Calculated properties

Compound; Space group; Case; Theory; Remark; E_surf [J/m2]
TaPt8; I4/mmm; (110) surface, 17.7 Å film; DFT (r2SCAN); -; 1.87
(1 1 0)-oriented tetragonal Mg5AgSn4 surface; P4/mmm; 7.0 Å thick; DFT-PBEsol; -; 0.63
CaMgAuIn; C2/m; (110) surface, 8.2 Å film; DFT-PBEsol; -; 1.01
(10-10)-oriented hexagonal Y3RhGa3Sn2 surface; P-62m; 18.6 Å thick; DFT (LDA); doubtful: it includes the strain energy of another functional's geometry; 1.12